{"compound": "Rh₂CoAl₃ intermetallic", "space_group": "P4/mmm", "method": "GGA-PBEsol", "total magnetic moment per atom [Bohr magnetons per atom]": 0.04}
{"compound": "iron germanide Fe₃Ge", "space_group": "Pm3̄m", "system": "+1% uniaxial deformation along [001]", "method": "DFT-LDA", "total magnetic moment per atom [Bohr magnetons per atom]": 1.41, "measured": "unstrained Fe3Ge (cubic L1_2 (ε1), Pm-3m): saturation moment per atom 1.65 μB (0 K)"}
{"compound": "MnFeAu₄Ga₂ intermetallic", "space_group": "P4/mmm", "method": "GGA-PBEsol", "total magnetic moment per atom [Bohr magnetons per atom]": 0.85}
{"compound": "Ni10HgAu", "space_group": "C2/m", "method": "GGA-PBEsol", "total magnetic moment per atom [Bohr magnetons per atom]": 0.42}
{"compound": "UAs", "space_group": "Pm-3m", "method": "r²SCAN", "total magnetic moment per atom [Bohr magnetons per atom]": 1.49}
{"compound": "CoPt6Sn", "space_group": "P4/mmm", "method": "GGA-PBEsol", "total magnetic moment per atom [Bohr magnetons per atom]": 0.44}
{"compound": "L12 Fe₃Ga", "system": "120° spin structure", "method": "GGA-PBEsol", "total magnetic moment per atom [Bohr magnetons per atom]": 0.00}
{"compound": "Mn₂Co₂PtNi₃ intermetallic", "space_group": "C2/m", "method": "WC", "remark": "not the ground state", "total magnetic moment per atom [Bohr magnetons per atom]": 0.00}
{"compound": "WCu₇ intermetallic", "space_group": "Fm3̄m", "system": "lattice fixed to that of WCo₇", "method": "r²SCAN", "total magnetic moment per atom [Bohr magnetons per atom]": 0.20}
{"compound": "HfMnIr₂Co₂Ga₂", "space_group": "P4̄m2", "method": "HISS", "total magnetic moment per atom [Bohr magnetons per atom]": 0.69}
{"compound": "MgMn₂GeO₆", "space_group": "R3", "method": "HSE", "total magnetic moment per atom [Bohr magnetons per atom]": 0.20}
{"compound": "Sn₂V₂SSe₇", "space_group": "P3m1", "system": "lattice fixed to that of Ti₂V₂SSe₇", "method": "rev-vdW-DF2", "total magnetic moment per atom [Bohr magnetons per atom]": 0.11}